DFT results

HSE06 gives a tellurium interstitial in cinnabar HgTe a charge-state transition level (2+/0) referenced to the VBM of 0.38 eV and a charge-state transition level (2+/0) under the CBM of 0.58 eV.
r2SCAN predicts that Ru2Y2O7 (Fd-3m) has a ΔHf of -2.46 eV per atom.
r2SCAN predicts that silicon replacing zirconium paired with calcium replacing zirconium in monoclinic ZrO2 (P2_1/c) (remark: some electrons of Ca_Zr–Si_Zr(-3) may be the host's own) has a charge-state transition level (2-/3-) referenced to the VBM of 4.38 eV.
r2SCAN with HSE06 band edges predicts that an interstitial hydrogen atom in luzonite Ga0.75Al0.25As (P-43m) has a full width at half maximum of the emission band at 300 K for electron capture at charge 0 of 0.37 eV.